First-principles data

Q: What does r2SCAN+D3(BJ) give for CaCu2O4 [I41/a]?
A: The calculated band gap is 0.99 eV.

Task: estimate the PBEsol+D3(BJ)+SOC result for YAgSSe [R3m].
Answer: calculated band gap 1.50 eV

Task: estimate the HSE06 result for ZnCs2Cl5 [P4/mmm].
Answer: calculated band gap 0.00 eV

Q: What does HSE06 give for Cu2Ni2Ge [P-3m1]?
A: The calculated band gap is 0.00 eV.